Computed values

Within r2SCAN on r2SCAN+rVV10 geometries, a surface Mo atom (bonded to 10 Mo, and to N of the adsorbate; 0.1 Å above the adsorbate-free surface's top heavy atom) beside intact adsorbed SiMe3(NHSiMe3) on clean Mo(110) (areal coverage of 0.89 per square nanometer) is found to have a Bader charge of Mo (ground state) of 0.10 e and a Bader charge of Mo (with the core hole, counting its charge) of -0.32 e.